{"formula": "HfRuI2Br4", "sg": "C2/m", "xc": "HSE06+D3", "remark": "doubtful: the cell and its end members may not have kept one structure", "energy of mixing ΔE_mix (reference states: HfRuI6 and HfRuBr6, both in space group P-31m) [meV atom⁻¹]": 1.982}